DFT results

## cubic ordered CdTe0.25S0.75 in P-43m, #215
DFT-PBE results
mixing enthalpy with respect to F-43m CdTe and F-43m CdS: 31.22 meV per atom